DFT results

Compound & Case & Method & Remark & Isotropic average Tr(A)/3 of the ⁶⁹Ga hyperfine tensor [MHz] & ⁶⁹Ga hyperfine tensor principal component with the smallest absolute value [MHz] & ⁶⁹Ga hyperfine coupling A$_{yy}$ (intermediate-magnitude principal value) [MHz] & Gallium-69 principal hyperfine parameter A of largest magnitude [MHz] \\
\hline
gallium zinc oxide (amorphous, 2 Ga per 1 Zn) & Ga atom (neighbours O at 1.86, 1.91 and 1.92 Å; nearest metal Ga at 2.92 Å; 2.04 Å from the defect) with the most spin in its sphere at an O vacancy holding one H (charge 0; as H on metal; the missing O was bonded to 2 Ga and 1 Zn; nearest metals Ga at 1.8 Å, Ga at 2.0 Å, Zn at 2.4 Å, Ga at 3.6 Å and Ga at 3.6 Å) & HSE06 on r²SCAN geometries & not checked against measurements; a learned potential made the glass; it may ionize in a larger cell; this method's Ga and In couplings were 30 to 70% too small in two measured radicals; the isotropic part lacks core polarization; this form is never the stable one in HSE06 & 4179 & 4107 & 4109 & 4321 \\